DFT results

compound; symmetry; case; theory; result
VNiPt6; Pm; (001) face; learned potential, on a structure that it relaxed and DFT didn't; "ΔE_H* (MLFF energy and relaxation, not DFT-relaxed) -0.40 eV; OH adsorption energy from a machine learning potential (structure relaxed with that potential, not DFT) 1.13 eV; machine-learning force field (MLFF) ΔE_ads(H) − ΔE_ads(OH) after MLFF relaxation with no DFT refinement -1.53 eV"
CuBe2; Fd-3m; (111) surface; learned potential, on a structure that it relaxed and DFT didn't; "ΔE_H* (MLFF energy and relaxation, not DFT-relaxed) -0.84 eV; CH3 adsorption energy from a machine learning potential (structure relaxed with that potential, not DFT) -0.30 eV; machine-learning force field (MLFF) ΔE_ads(H) − ΔE_ads(CH3) after MLFF relaxation with no DFT refinement -0.54 eV"
LaCuSnSb; P4/nmm; (001) face; learned potential, on a structure that it relaxed and DFT didn't; "ΔE_H* (MLFF energy and relaxation, not DFT-relaxed) -0.21 eV; CH3 adsorption energy from a machine learning potential (structure relaxed with that potential, not DFT) 0.49 eV; machine-learning force field (MLFF) ΔE_ads(H) − ΔE_ads(CH3) after MLFF relaxation with no DFT refinement -0.70 eV"
Ni2Cu5Zn4; Immm; (0111) surface; learned potential, on a structure that it relaxed and DFT didn't; "ΔE_H* (MLFF energy and relaxation, not DFT-relaxed) -0.49 eV; CH3 adsorption energy from a machine learning potential (structure relaxed with that potential, not DFT) 0.74 eV; machine-learning force field (MLFF) ΔE_ads(H) − ΔE_ads(CH3) after MLFF relaxation with no DFT refinement -1.23 eV"
LaCu2P2; P4/nmm; (100) face; learned potential, on a structure that it relaxed and DFT didn't; "ΔE_H* (MLFF energy and relaxation, not DFT-relaxed) -0.40 eV; CH3 adsorption energy from a machine learning potential (structure relaxed with that potential, not DFT) 0.43 eV; machine-learning force field (MLFF) ΔE_ads(H) − ΔE_ads(CH3) after MLFF relaxation with no DFT refinement -0.83 eV"
NdRh2P2; P4/nmm; (112) face; learned potential, on a structure that it relaxed and DFT didn't; "ΔE_H* (MLFF energy and relaxation, not DFT-relaxed) -0.40 eV; CH3 adsorption energy from a machine learning potential (structure relaxed with that potential, not DFT) 0.40 eV; machine-learning force field (MLFF) ΔE_ads(H) − ΔE_ads(CH3) after MLFF relaxation with no DFT refinement -0.79 eV"
ZrCuSiAs; P4/nmm; (001) surface; learned potential, on a structure that it relaxed and DFT didn't; "ΔE_H* (MLFF energy and relaxation, not DFT-relaxed) -0.52 eV; CH3 adsorption energy from a machine learning potential (structure relaxed with that potential, not DFT) 0.16 eV; machine-learning force field (MLFF) ΔE_ads(H) − ΔE_ads(CH3) after MLFF relaxation with no DFT refinement -0.68 eV"
full-Heusler Co2TiSi; -; (210) face; learned potential, on a structure that it relaxed and DFT didn't; "ΔE_H* (MLFF energy and relaxation, not DFT-relaxed) -0.91 eV; ΔE_N* (MLFF energy and relaxation, not DFT-relaxed) -1.61 eV; E_ads(H) − E_ads(N) from an MLIP (MLIP-relaxed structure, no DFT relaxation) 0.69 eV"
LuCuAs2; P4/nmm; (112) face; learned potential, on a structure that it relaxed and DFT didn't; "ΔE_H* (MLFF energy and relaxation, not DFT-relaxed) -0.24 eV; CH3 adsorption energy from a machine learning potential (structure relaxed with that potential, not DFT) 0.61 eV; machine-learning force field (MLFF) ΔE_ads(H) − ΔE_ads(CH3) after MLFF relaxation with no DFT refinement -0.84 eV"
NbCu2P2; P-3m1; (01-11) face; learned potential, on a structure that it relaxed and DFT didn't; "ΔE_H* (MLFF energy and relaxation, not DFT-relaxed) 0.28 eV; CH3 adsorption energy from a machine learning potential (structure relaxed with that potential, not DFT) 0.78 eV; machine-learning force field (MLFF) ΔE_ads(H) − ΔE_ads(CH3) after MLFF relaxation with no DFT refinement -0.51 eV"
Tm2Ni4InGa; Pmm2; (001) face; learned potential, on a structure that it relaxed and DFT didn't; "ΔE_H* (MLFF energy and relaxation, not DFT-relaxed) -0.33 eV; ΔE_N* (MLFF energy and relaxation, not DFT-relaxed) -0.65 eV; E_ads(H) − E_ads(N) from an MLIP (MLIP-relaxed structure, no DFT relaxation) 0.33 eV"
Ni4ZnSb2; R3m; (0001) face; learned potential, on a structure that it relaxed and DFT didn't; ΔE_H* (MLFF energy and relaxation, not DFT-relaxed) 0.37 eV
Ru2Ga2Al; I4/mmm; (001) face; learned potential, on a structure that it relaxed and DFT didn't; "ΔE_H* (MLFF energy and relaxation, not DFT-relaxed) -0.05 eV; CH3 adsorption energy from a machine learning potential (structure relaxed with that potential, not DFT) 0.30 eV; machine-learning force field (MLFF) ΔE_ads(H) − ΔE_ads(CH3) after MLFF relaxation with no DFT refinement -0.35 eV"
L21 ScCu2Ga; -; (111) face; learned potential, on a structure that it relaxed and DFT didn't; "ΔE_H* (MLFF energy and relaxation, not DFT-relaxed) -0.59 eV; CH3 adsorption energy from a machine learning potential (structure relaxed with that potential, not DFT) 0.16 eV; machine-learning force field (MLFF) ΔE_ads(H) − ΔE_ads(CH3) after MLFF relaxation with no DFT refinement -0.75 eV"